DFT results

r2SCAN run on rhombohedral Mg2InNbO6 in R3, No. 146 (remark: without LO-TO splitting) finished: ω_max(Γ) = 752 cm^-1